DFT results

Sc4PdNi3 (No. 166) was studied in GGA-PBEsol, where its V/N equals 16 Å^3/atom.
Within GGA-PBEsol, Al4Fe2IrRh (No. 123) (cell parameters taken from Ti4Fe2IrRh) is found to have an electronic density of states near the Fermi level (within about 0.2 eV) of 0.825 states/eV per atom, a spin polarization P close to the Fermi level of -25.96 % and a maximum site-projected spin moment of 0.261 μ_B.
TaPt (Pm-3m) (on the lattice of TaCo) was studied in MS2, where its electronic density of states near the Fermi level (within about 0.2 eV) equals 1.132 states/eV per atom and its average electron speed at the Fermi level equals 5.601 10⁵ m/s.
CdIn7 (No. 225) was studied in r²SCAN, where its E_form equals 0.0 eV/atom.